crystal	symmetry	theory	interband ε2 (3 eV)	interband ε2 (5 eV)
La6CoRh2Ir	R3	DFT (r2SCAN)	15	6.7